DFT (PBEsol) gives FeCoNi (110) [I4mm, no. 107] (3.5 Å slab) a near-Fermi-level density of states (DOS, window half-width ≈ 0.2 eV) of 1.283 states/eV per atom, a degree of spin polarisation around EF of -68.98 % and a largest local magnetic moment (spin contribution) of 2.829 μ_B.